{"formula": "GaN", "case": "complex formed by Zn replacing Ga and Cd replacing Ga, charge 0, spin 1, about C1 symmetry, nucleus: Cd with 4 N at 2.12 to 2.23 Å, part of the defect, 2.17 Å from the atom with the most spin", "xc": "PBEsol on HSE06 geometries", "site spin magnetisation (Voronoi-cell integration) [electrons]": 0.065}
{"formula": "alpha-quartz SiO2", "case": "complex formed by K at an interstitial site and C replacing O, total magnetic moment 2 μB for q = +1 and 1 μB for q = 0, metastable configuration at q = +1", "xc": "DFT (r2SCAN)", "remark": "such values missed their lab check", "energy released on relaxing charge state 0 from the equilibrium geometry of charge state +1 to its own [eV]": 1.27}
{"formula": "B/P co-doped amorphous silica (3 B and 2 P per 14 Si, Si28B6P4O75 supercell)", "case": "reaction B-O + CH3OH → B-OCH3 + H-O of one molecule with one B-O bond, at a representative 1.35 Å B–O bond, attacked B coordinated by 3 O, leaving O by 1 B and 1 Si, B–O–Si angle 149°", "xc": "r2SCAN on r2SCAN+rVV10 geometries", "remark": "barely checked against measurements; the glass is a bond-switching model; probably about 0.2 eV too low, to judge by coupled cluster on molecules; the attacked bond doesn't fully break", "barrier height from the molecule's lowest-energy configuration adjacent to the bond [eV]": 1.25}
{"formula": "m-HfO2", "case": "complex formed by Zr replacing Hf and F replacing O, ground-state structure at each charge state q", "xc": "hybrid DFT (HSE06)", "remark": "not checked against measurements", "relaxation volume in charge state 0 [Å^3]": 3.0}
{"formula": "adsorbed CO on fluorinated monoclinic-phase ZrO2(001) with a bridging F density of 7.5 nm⁻²", "case": "molecularly adsorbed at 0.93 per nm²", "xc": "r2SCAN+rVV10", "adsorbate net charge from Bader analysis [e]": 0.03, "vacuum level shift ΔE_vac due to adsorption [eV]": -0.28}
{"formula": "amorphous form of InGaZnO4", "case": "In atom (bonded to 6 O; 2.66 Å from the defect) at interstitial H (charge +1; as a hydroxyl; nearest metals Zn at 2.6 Å, In at 2.6 Å, Ga at 2.6 Å, In at 2.7 Å and Zn at 2.8 Å)", "xc": "HSE06 on r2SCAN geometries", "remark": "such values missed their lab check, which had only other elements; a learned potential made the glass; includes a lasting rearrangement of the glass; the sign means little, as η is near 1", "¹¹⁵In NQCC (C_Q) [MHz]": -128}
{"formula": "reconstructed clean β-Si3N4(0001)", "case": "one impact of a neutral 25 eV C atom, target at 0 K, bombarded at normal incidence, line of incidence 1.78 Å from N (0.8 Å below the surface) and 0.46 Å from Si (1.9 Å below), depth zero at the highest host atom, negative on the vacuum side", "xc": "r2SCAN molecular dynamics", "remark": "one trajectory, not a mean", "projectile depth in the 20.5 fs snapshot [Å]": 0.68, "projectile depth in the 26.3 fs snapshot [Å]": 0.37, "projectile depth in the 74.5 fs snapshot [Å]": -1.11, "projectile depth in the 171.4 fs snapshot [Å]": -2.43, "projectile depth in the 292.5 fs snapshot [Å]": -0.96, "projectile depth in the 450.8 fs snapshot [Å]": -1.46}
{"formula": "gaseous HSO2", "case": "name: hydridodioxosulfur", "xc": "G0W0@ωB97X-D3(BJ)//ωB97X-D3(BJ)", "remark": "not checked against measurements", "ionisation energy of occupied level 1, counted from the highest, degenerate levels grouped [eV]": 10.7, "ionisation energy of occupied level 2, counted from the highest, degenerate levels grouped [eV]": 12.5, "ionisation energy of occupied level 3, counted from the highest, degenerate levels grouped [eV]": 13.1, "ionisation energy of occupied level 4, counted from the highest, degenerate levels grouped [eV]": 13.5, "ionisation energy of occupied level 5, counted from the highest, degenerate levels grouped [eV]": 13.8, "ionisation energy of occupied level 6, counted from the highest, degenerate levels grouped [eV]": 16.0}
{"formula": "hafnon (HfSiO4)", "case": "Mn replacing Hf, spin state with total moment 3 μB for defect charge 0 and 4 μB for defect charge -1", "xc": "hybrid DFT (HSE06)", "generalised configuration coordinate offset ΔQ between the 0 and -1 charge states [amu^½ Å]": 2.61, "ΔR_max between charge states 0 and -1 [Å]": 0.24}
{"formula": "rutile-phase TiO2 doped substitutionally with 2 In in place of Ti and interstitially with 2 H per 8 formula units", "case": "lowest-energy configuration found, zero stress, space group Pm, axes of the ideal rutile cell with a ≤ b", "xc": "DFT (LDA)", "remark": "the same calculation in r2SCAN+rVV10 missed its lab check; undoped rutile TiO2 comes out much too soft", "soft TO mode frequency for E ∥ a [cm⁻¹]": 111, "soft-mode frequency ω_s in the b direction [cm⁻¹]": 111, "soft-mode wavenumber along c [cm⁻¹]": 122, "soft-mode dielectric strength normalised to the sum over all polar phonons (E ∥ a)": 0.18, "soft-mode share of the b-axis lattice permittivity": 0.25, "soft-mode fraction of the ionic dielectric constant along c": 0.15}
{"formula": "ordered Ga0.875Al0.125As", "sg": "F-43m", "case": "Mo replacing Al, ordered alloy, elemental reference states for all atomic chemical potentials", "xc": "rev-vdW-DF2 with HSE06 band edges", "remark": "not checked against measurements", "formation energy (E_F = E_g/2) [eV]": 3.21, "energetically most favorable charge state, Fermi level halfway between VBM and CBM [e]": 1}
{"formula": "SiH2OC(CH3)(CHC(CH3)(O))/Ru(10-11)", "xc": "RPBE//rev-vdW-DF2", "remark": "the same calculation in rev-vdW-DF2 missed its lab check; some starts fell apart, so it may be short-lived", "formation energy (gas-phase reference states: CH4, H2O, SiH4, H2) [eV]": 4.69}
{"formula": "Si", "case": "complex formed by S at a substitutional site and Pt at a substitutional site, charge -1, spin 1/2, about Cs symmetry, nucleus: Pt with 4 Si at 2.35 to 2.79 Å and 1 S at 2.40 Å, part of the defect and with the most spin", "xc": "hybrid DFT (HSE06)", "remark": "transition-metal guests' couplings missed their lab check; this charge is never the stable one; much of the isotropic part may be the PAW potential's error; the orbital term is left out, and may be large", "¹⁹⁵Pt isotropic hyperfine constant [MHz]": -270}
{"formula": "TaN", "sg": "P-62m", "case": "vacancy-assisted Li migration, substitutional on the Ta site, paired with a Ta vacancy, chemical potentials limited by the elemental phases or spontaneous vacancy formation, competing compounds neglected", "xc": "optB86b-vdW on r2SCAN geometries", "remark": "the same calculation in r2SCAN missed its lab check; may not be converged with the cell's size; a structure wasn't relaxed in its final electronic state; diffusion in real samples may be far faster", "E_a for diffusion, equilibrium c_v, Ta-rich [eV]": 7.39, "E_a for diffusion, equilibrium c_v, N-rich [eV]": 4.71}
{"formula": "*SiHI3 → *SiHI2 + *I on the Co/Si-terminated CoSi2(110) facet", "xc": "r2SCAN+rVV10//rev-vdW-DF2", "remark": "not checked against measurements", "reaction energy E_rxn, non-interacting separate adsorbates [eV]": -1.57}
{"formula": "a shorted capacitor of wurtzite Al0.67Sc0.33N (0001) between Ti-ended TiN(111) electrodes", "case": "8 cation planes thick, ordered alloy with zigzag chains of the rarer cation, rock-salt TiN strained to fit the film, abrupt single-domain model, polarized from bottom to top, with one added H atom in the layer of cation plane 7 from the bottom, one per 55 Å², neutral cell", "xc": "PBEsol with a finer k-mesh on r2SCAN+rVV10 geometries", "remark": "not checked against measurements; the electrode is strained by up to 5.6%", "E_f of the added H vs. H2 at 0 K (uncorrected) [eV]": 0.65}